Computed values

rMS-RPBEl predicts that the nickel germanide Ni₂Ge (space group P6₃/mmc) has a DOS within ~0.2 eV of E_F of 0.607 states/eV per atom.
PBEsol predicts that the lanthanum scandium ruthenium oxide LaScRu₂O₆ (space group R3) has a DOS within ~0.2 eV of E_F of 0.532 states/eV per atom, a degree of spin polarisation around E_F of -70.08 % and a max. atomic spin moment m_s of 0.861 μ_B.
optB86b-vdW gives ZrGa2-type TiAl₂ (+1.5% biaxial strain in the (100) plane) a DOS within ~0.2 eV of E_F of 0.439 states/eV per atom.
r2SCAN predicts that Nb3Ta2Mo4 (space group P-3m1) (remark: doubtful) has a DOS within ~0.2 eV of E_F of 0.675 states/eV per atom.
BLYP gives PtNi₄ intermetallic (space group I4/m) (+1.6% biaxial strain in the (001) plane) a DOS within ~0.2 eV of E_F of 1.495 states/eV per atom, a degree of spin polarisation around E_F of -74.67 % and a max. atomic spin moment m_s of 0.645 μ_B.
r2SCAN predicts that PtCo4Pd (space group P3m1) has a DOS within ~0.2 eV of E_F of 0.721 states/eV per atom, a degree of spin polarisation around E_F of -59.85 % and a max. atomic spin moment m_s of 2.006 μ_B.
PBEsol+SOC predicts that RuPd8 (space group I4/mmm) has a DOS within ~0.2 eV of E_F of 1.541 states/eV per atom, a max. atomic spin moment m_s of 1.636 μ_B and a maximum absolute local orbital moment of 0.043 μ_B.
MS-PBEl predicts that HfZnGa2 (space group P4/mmm) has a DOS within ~0.2 eV of E_F of 0.277 states/eV per atom and an average v_F of 8.613 10⁵ m/s.
v2-sregTM predicts that Ti₆InSn intermetallic (space group Pm3̄) has a DOS within ~0.2 eV of E_F of 1.513 states/eV per atom.
LAK gives the palladium germanide PdGe (space group F4̄3m) a DOS within ~0.2 eV of E_F of 0.449 states/eV per atom and an average v_F of 9.518 10⁵ m/s.
AM05 predicts that the zirconium nickel germanide ZrNiGe₄ (space group P4/mmm) has a DOS within ~0.2 eV of E_F of 0.448 states/eV per atom.
r2SCAN predicts that Mg3La4Ge (space group P4/mmm) (+1% biaxial strain in the (110) plane) has a DOS within ~0.2 eV of E_F of 0.947 states/eV per atom, a strain energy E_s of 1.477 meV per atom and a mean in-plane stress (negative in compression) of 0.801 GPa.
LDA predicts that the hafnium zirconium nickel silicide HfZr₂NiSi₄ (space group Pm) (-2.25% biaxial strain in the (010) plane) has a DOS within ~0.2 eV of E_F of 0.501 states/eV per atom.
PBEsol gives Y₄Sb₃S (space group Pmm2) (+0.5% biaxial strain in the (100) plane) a DOS within ~0.2 eV of E_F of 0.363 states/eV per atom, a strain energy E_s of 0.501 meV per atom and a mean in-plane stress (negative in compression) of 0.617 GPa.
LDA gives HfTa₂Fe₃ intermetallic (space group P4/mmm) a DOS within ~0.2 eV of E_F of 0.829 states/eV per atom, a degree of spin polarisation around E_F of 65.19 % and a max. atomic spin moment m_s of 0.856 μ_B.
HSE06 gives the copper indium sulfide Cu₃InS₆ (space group Cmmm) a DOS within ~0.2 eV of E_F of 0.408 states/eV per atom.